DFT results

formula	space group	system	functional	remark	result
ZrSiS	P4/nmm	(100) surface, 5.3 Å film	r2SCAN	-	mean nearest-neighbour distance 2.551 Å; film thickness t from the outermost nuclear positions 3.602 Å; smallest interatomic separation 2.473 Å
zincblende GaBi	F-43m	Hg substituting for Ga, 1 of 16 replaced	PBE	-	a-axis length 6.465 Å; avg. dopant–NN distance (4 neighbors) 2.887 Å; volumetric strain based on volume per atom 0.588 %
In2Ga2SSe3	Cm	-	PBE+D3(BJ)	-	average interlayer spacing 8.086 Å
SnGe2Sb2Te6	Cm	Ga substituting for Ge (site 1 of 2), 1 in 6	r2SCAN+rVV10	-	a-axis length 7.337 Å; unit-cell edge length b 4.230 Å; c lattice constant 21.72 Å; avg. dopant–NN distance (3 neighbors) 2.865 Å; volumetric strain based on volume per atom -0.536 %
In2GaSb3	P3m1	-	PET-OMat-S (machine-learned potential)	-	wavenumber of the lowest-lying optical phonon at the Brillouin zone centre (negative if imaginary) 25.06 1/cm
HfZrSe2Te2	Pm	sheet, 2 layers	PBEsol	doubtful: the k-mesh, or the interpolation on it, may be too coarse	density of states N(E) averaged over approximately EF ± 0.2 eV 0.203 states/eV per atom
Sn2CGe	P3m1	-	PBE	-	density of states N(E) averaged over approximately EF ± 0.2 eV 0.225 states/eV per atom; Fermi velocity averaged over the Fermi surface 3.838 10⁵ m/s
Ta2NbSi6	C222	(001) slab, thickness t = 6.6 Å	PBEsol	-	density of states N(E) averaged over approximately EF ± 0.2 eV 0.847 states/eV per atom